Calculations on Ti at the Hf position (15-fold site) in hexagonal Hf2Ni12P7 (P-6) (substituted fraction x = 1/4) with PET-OMat-S (machine-learned potential) yield a substitution energy E_sub of 0.5 eV. With PBEsol, we obtain for the (100) surface of La3Bi2Te (Immm) (9.2 Å film) a γ_surf of 0.9 J m⁻². Calculations on monoclinic SrMgP2O7 (C2) with AM05 (remark: doubtful) yield a hole effective mass (harmonic mean over directions) of 3.024 m₀. Calculations on a (010)-oriented surface of monoclinic Ba3MoO6 (C2/m) (film 6.0 angstroms in thickness) with r2SCAN+D3(BJ) yield an E_vac − E_CBM of 1.4 eV. With HSE06, we obtain for Ru at the In position (site 1 of 7) in rhombohedral In7P4As3 (R3m) (substituted fraction x = 1/21) a computed E_gap (HOMO-LUMO) of 0.000 eV. Calculations on Zn at the Al position (site 2 of 2) in tetragonal TaCo4Al3 (I4/mmm) (substituted fraction x = 1/12) with PBEsol (remark: doubtful) yield a spin polarisation of the electronic states near the Fermi level of 30.04 % and a total magnetization of the cell of 7.622 μB. Calculations on Te at the As position in rhombohedral B4PAsSb2 (R3m) (substituted fraction x = 1/4) with rMGGAC yield a computed width of the largest electronic gap close to E_F of 0.849 eV and a computed E_gap (HOMO-LUMO) of 0.000 eV. With PBEsol+DMFT, we obtain for Cr at the Al position in Zr3AlC2 MAX phase (P6_3/mmc) (substituted fraction x = 1/6) a maximum PM-phase persistent d-shell moment of 4.331 μB and a maximum instantaneous local moment of a d shell of 4.426 μB. Calculations on a (010)-oriented surface of monoclinic La3NPBi (P2_1/m) (film 8.6 angstroms in thickness) with PBEsol yield a valence band maximum below the vacuum level of 3.0 eV. With r2SCAN, we obtain for the (11-20) surface of HfZrNb2N4 (P3m1) (7.6 Å film) a mean nearest-neighbour distance of 2.126 Å, a slab thickness d between the centres of the outermost atoms of 6.239 Å and a shortest interatomic distance of 1.986 Å. Calculations on tetragonal MgZn2Te3 (I-4m2) with PBEsol yield a computed width of the largest electronic gap close to E_F of 1.454 eV and a computed E_gap (HOMO-LUMO) of 1.454 eV. Calculations on W substituting for In in rock-salt InSe (Fm-3m) (1 in 16) with r2SCAN+SOC yield a near-Fermi-level density of states (DOS, window half-width ≈ 0.4 eV) of 0.371 states/eV per atom. In the lab, undoped MgTiO3 (geikielite, R-3) shows a band gap of 3.7 eV. Calculations on P at the Mg position in LiNbO3-type MgTiO3 (R3c) (substituted fraction x = 1/8) with r2SCAN yield a computed width of the largest electronic gap close to E_F of 1.723 eV and a computed E_gap (HOMO-LUMO) of 0.000 eV. With BEEF-vdW, we obtain for CdZnHg2STe3 (Amm2) a modulus of rigidity (Hill average) of 13.60 GPa, a VRH Young's modulus of 36.23 GPa, a highest zone-center phonon frequency of the computed cell of 206.6 1/cm, a mixing enthalpy with respect to Amm2 CdHg3STe3 and Amm2 CdZn3STe3 of 2.957 meV per atom, a Poisson's ratio from the Hill-averaged bulk and shear moduli of 0.332 and an isotropic aggregate V_P of 2.949 km/s. Calculations on Bi at the Ta position in trirutile ZnTa2O6 (substituted fraction x = 1/8) with r2SCAN yield a substitution energy E_sub of 8.1 eV. Calculations on P at the C position (site 2 of 2) in Ta4AlC3 MAX phase (4.17% P doping) with r2SCAN yield a lattice parameter along the a axis of 3.140 Å, a unit-cell parameter c of 24.24 Å, a mean dopant–neighbour distance over the 6 closest atoms of 2.372 Å and a lattice volume change on a per-atom basis of 1.226 %. With PBEsol, we obtain for Ge substituting for P in Al2PAs (C2/m) (1 in 12) a near-Fermi-level density of states (DOS, window half-width ≈ 0.4 eV) of 0.248 states/eV per atom. With optPBE-vdW, we obtain for neutral Al on the Ni site in tetragonal Ti2NiAl (I4/mmm) (32-atom supercell) a near-Fermi-level density of states (DOS, window half-width ≈ 0.4 eV) of 1.066 states/eV per atom. Calculations on a (110)-oriented surface of tetragonal Ta3WMo2 (P4/mmm) (film 4.5 angstroms in thickness) with HSE06 yield a computed energy band gap of 0.0 eV. With HSEsol, we obtain for Ga at the Sn position in rhombohedral ZnSnF6 (R-3) (substituted fraction x = 1/4) a total magnetization of the cell of 1 μB and a maximum atom-resolved spin moment of 0.097 μB. Calculations on monoclinic Ti3NbGe5Si3 (P2) with PBEsol yield a near-Fermi-level density of states (DOS, window half-width ≈ 0.4 eV) of 0.310 states/eV per atom. Calculations on neutral Se on the Te site (site 7 of 7) in rhombohedral WV3SeTe7 (R3m) (36-atom supercell) with r2SCAN+rVV10 yield an average outward relaxation of the first-neighbor shell around the defect of -0.091 Å and a largest atomic shift in the host crystal of 0.092 Å. Calculations on monoclinic Pt5Ni4 (C2/m) with PBEsol yield a total magnetic moment per atom of 0.5 μ_B/atom. With PBEsol, we obtain for a (001)-oriented slab of InI2 (ca. 11 Å thick) an E_vac − E_CBM of 4.2 eV.